Calculated properties

1. CoCu(100) slab (No. 12), 16.5 Å thick film: DFT (PBE) mean nearest-neighbour distance 2.450 Å, slab thickness d between the centres of the outermost atoms 14.63 Å, separation of the closest pair of atoms 2.380 Å